Simulation summary

Na2CuAs in Cmcm, orthorhombic / r2SCAN meta-GGA / specific heat at constant volume at 298 K: 0.517 J g⁻¹ K⁻¹
Ca5Ga6O14 in Cmc2_1, orthorhombic / r2SCAN meta-GGA / specific heat at constant volume at 298 K: 0.571 J g⁻¹ K⁻¹
Sr3B2N4 in Pm-3m, cubic / r2SCAN meta-GGA / specific heat at constant volume at 298 K: 0.491 J g⁻¹ K⁻¹
Nd2TeS2 in P-3m1, trigonal / r²SCAN+rVV10 / specific heat at constant volume at 298 K: 0.245 J g⁻¹ K⁻¹
K3Cu3P2 in R-3m, rhombohedral / r2SCAN meta-GGA / specific heat at constant volume at 298 K: 0.508 J g⁻¹ K⁻¹
β-Si3N4 / r2SCAN meta-GGA / specific heat at constant volume at 298 K: 0.648 J g⁻¹ K⁻¹
MnCrSb2O8 in Cmmm / r²SCAN+U / specific heat at constant volume at 298 K: 0.449 J g⁻¹ K⁻¹
La3AgGeS7 in P6_3, hexagonal / r2SCAN meta-GGA / specific heat at constant volume at 298 K: 0.336 J g⁻¹ K⁻¹